[r²SCAN+rVV10 with HSE06 band edges] zinc-blende aluminum antimonide (110) on top of cubic indium phosphide (100), coincidence cell 2: valence-band edge of AlSb above that of InP = 0.590 eV, conduction-band edge of AlSb above that of InP = 0.762 eV